Calculated properties

With PBEsol on HSE06 geometries, we obtain for the zirconium–fluorine complex (Zr<sub>In</sub>–F<sub>i</sub>) in bixbyite In<sub>2</sub>O<sub>3</sub> in Ia-3 (charge +1, spin 1/2, on the In site with 6 O at a mean 2.19 Å, about C1 symmetry, nucleus: In with 6 O at 2.11 to 2.33 Å, 2.33 Å from the atom with the most spin) (remark: a lower, rearranged state exists; the isotropic part lacks core polarization) an isotropic ¹¹⁵In hyperfine coupling a of -50.9 MHz and an axial ¹¹⁵In hyperfine coupling b (A∥ = a + 2b) of -1.16 MHz.